Simulation summary

formula; space group; system; functional; result
B19 MoIr; Pmma; (100) surface, ending in MoIr over MoIr; r2SCAN; "outer atoms move out from slab middle (Mo) -0.11 Å; outer atoms move out from slab middle (Ir) -0.05 Å"
ScNiB4(010); #55; terminated by B over B and Sc; r2SCAN; outer atoms move out from slab middle (B) -0.02 Å
Sc2BC2(001); #139; terminated by Sc over C; r2SCAN; outer atoms move out from slab middle (Sc) -0.03 Å
wolframite InTaO4(11-1); -; terminated by O over O and O; r2SCAN; outer atoms move out from slab middle (O) -0.08 Å
ErGa; Cmcm; (010) surface, ending in Er over Ga; r2SCAN; outer atoms move out from slab middle (Er) -0.12 Å
ZnSnSbP(010); #9; terminated by Zn over P; r2SCAN+rVV10; outer atoms move out from slab middle (Zn) -0.62 Å
LuTaO4(112); #88; terminated by O over 2 O; r2SCAN; outer atoms move out from slab middle (O) -0.10 Å
Cu2MgSiSe4(110); #31; terminated by MgSe over CuSe; r2SCAN; "outer atoms move out from slab middle (Se) 0.09 Å; outer atoms move out from slab middle (Mg) -0.98 Å"
Ag3PS4(110); #31; terminated by Ag over AgS2; r2SCAN; outer atoms move out from slab middle (Ag) -0.72 Å
hexagonal Mn5Si3(10-11); -; terminated by a half-occupied layer of Mn over MnSi, MnSi, MnSi, 2 Mn and MnSi; r2SCAN; outer atoms move out from slab middle (Mn) -0.28 Å
Zn4P6N12S(100); #217; terminated by a half-occupied layer of P over 2 Zn; r2SCAN; outer atoms move out from slab middle (P) 0.17 Å
cubic perovskite BaVO3(110); -; terminated by a half-occupied layer of O over BaVO; r2SCAN; outer atoms move out from slab middle (O) -0.11 Å